According to r²SCAN+D3(BJ), BiInO₂S in P4mm (lattice parameters set to BiGaO₂S values) (remark: without LO-TO splitting) has a highest zone-center phonon of 651 cm⁻¹.
According to r2SCAN, AlCaMgZn in F4̄3m (at 1.5 GPa) (remark: without LO-TO splitting) has a highest zone-center phonon of 270 cm⁻¹.
According to CHGNet 0.3.0+D3(BJ) (machine-learned potential), Br₄O₄Sc₃V in Fmm2 (at 1.5 GPa) (remark: without LO-TO splitting) has a highest zone-center phonon of 576 cm⁻¹.
At the HSE06 level, Sc3As2S in Immm (-3% biaxial strain in the (100) plane, other dimensions held) (remark: without LO-TO splitting) shows a highest zone-center phonon of 329 cm⁻¹.
At the HSE06 level, FeNbTi₂V₂ in C2/m ((100) in-plane biaxial strain of -1.5%) (remark: without LO-TO splitting) shows a highest zone-center phonon of 401 cm⁻¹.
According to HISS, Nb3Fe in Fm-3m (remark: doubtful: a missing or small moment may come from starting with too little spin, or none; without LO-TO splitting) has a highest zone-center phonon of 261 cm⁻¹.
According to HSE06+D3(BJ), WV3S8 in P-6m2 (on the lattice of WMo3S8) (remark: without LO-TO splitting) has a highest zone-center phonon of 490 cm⁻¹.
According to PBEsol, ordered MoSi₀.₅Ge₁.₅ in C2 (remark: without LO-TO splitting) has a highest zone-center phonon of 338 cm⁻¹.
At the r2SCAN level, ordered In₀.₅Al₀.₅P₀.₂₅As₀.₇₅ in P4̄m2 (remark: without LO-TO splitting) shows a highest zone-center phonon of 375 cm⁻¹.
At the PBEsol level, ordered Hg₀.₅Mg₀.₅Se in Pmc2₁ ((001) in-plane biaxial strain of +2.4%) (remark: without LO-TO splitting) shows a highest zone-center phonon of 263 cm⁻¹.
According to r2SCAN, Ba₂In₃Mg in Cm ((001) in-plane biaxial strain of -0.75%) (remark: without LO-TO splitting) has a highest zone-center phonon of 217 cm⁻¹.
At the r2SCAN level, ordered Si₀.₄Ge₀.₆ in R3m (remark: without LO-TO splitting) shows a highest zone-center phonon of 474 cm⁻¹.
At the PBEsol level, tetragonal NbO₄Y ((001) in-plane biaxial strain of +1.6%) (remark: without LO-TO splitting) shows a highest zone-center phonon of 773 cm⁻¹. In experiments on unstrained NbO4Y (M fergusonite (monoclinic), C2/c), the highest zone-centre phonon is 832 cm⁻¹ (Raman-active modes only, Raman spectroscopy).
According to LDA+SOC, MgHgS2 in P3m1 (remark: without LO-TO splitting) has a highest zone-center phonon of 360 cm⁻¹.
At the r2SCAN level, ordered In₀.₂Ga₀.₈P₀.₆As₀.₄ in R3m (at 1.5 GPa) (remark: without LO-TO splitting) shows a highest zone-center phonon of 389 cm⁻¹.
At the PBEsol level, Bi2AsS in R-3m (remark: without LO-TO splitting) shows a highest zone-center phonon of 174 cm⁻¹.